Calculated properties

1. elementary step SiH(CH3)2* + * → SiHCH3* + CH3* on Ru(0001): harmonic transition-state theory on r2SCAN+rVV10//rev-vdW-DF2 (remark: the same calculation in rev-vdW-DF2 missed its lab check on barriers) log10 k_fwd (s⁻¹) at 200 °C 8.5, log10 k_fwd (s⁻¹) at 300 °C 9.3, log10 k_fwd (s⁻¹) at 400 °C 9.8